ordered CrSe0.5S1.5 (space group P3m1), (0001) surface, outermost layer S, subsurface Cr and Se, from the bulk band edges by r2SCAN+rVV10 → electron affinity χ 6.1 eV